[transition-state theory on rev-vdW-DF2//r2SCAN+rVV10] clean Ru(0001), reaction TiBr4 → TiBr3* + Br* at a full inhibitor layer of aniline (bound by aniline → C6H6N* + ½ H2; 1.9 per nm²), 1.57 nm² cell, gas at 10 Pa (remark: not checked against measurements; from a constrained structure, not a true saddle; with estimated vibrations): log10(k_−1/s⁻¹) for the reverse step at 400 °C = 11.6, log10 of the reaction probability per impingement at T = 400 °C = 0.0
[transition-state theory on rev-vdW-DF2//r2SCAN+rVV10] amorphous HfO2 with 6.7 F per nm², reaction MoO2Cl2 → MoO2Cl* + Cl* (with one of the surface's O pulled off it and onto the Mo in the product's settled form), 1.19 nm² cell, gas at 10 Pa (remark: this method missed its lab check on sticking probabilities; one patch of a glass that a learned potential made; the slab has a lower form): log10(k_−1/s⁻¹) for the reverse step at 250 °C = 2.5
[transition-state theory on r2SCAN+rVV10] bare (100) face of TiN, reaction C4H10O3P* + H2O → BuPO3H2 + OH* at a full inhibitor layer of butylphosphonic acid (bound by BuPO3H2 → PC4H10O3* + ½ H2; 5.6 per nm²), 1.78 nm² cell, gas at 10 Pa (remark: this method missed its lab check on layers' densities and losses; a higher saddle may lie on the way): log10(k_−1/s⁻¹) for the reverse step at 250 °C = 9.1, log10 of the reaction probability per impingement at T = 250 °C = -18.3
[transition-state theory on optB88-vdW//r2SCAN+rVV10] bare W(110), reaction C4H11Si* → C4H9* + H2Si* at a full inhibitor layer of butylsilane (bound by SiH3(nBu) → SiC4H11* + ½ H2; 4.7 per nm²), 1.48 nm² cell (remark: r2SCAN+rVV10 missed its lab check on layers' densities and losses; a higher saddle may lie on the way; the products may lie far above their lowest places; with estimated vibrations): log10(k_−1/s⁻¹) for the reverse step at 250 °C = 9.0
[transition-state theory on rev-vdW-DF2//r2SCAN+rVV10] clean Mo(110), reaction C5H9O* → C4H9* + CO* at a full inhibitor layer of pivalic acid (bound by tBuCOOH → C5H9O* + O* + ½ H2; 2.6 per nm²), 1.54 nm² cell (remark: r2SCAN+rVV10 missed its lab check on layers' densities and losses; the products may lie far above their lowest places; with estimated vibrations): log10(k_−1/s⁻¹) for the reverse step at 250 °C = 12.1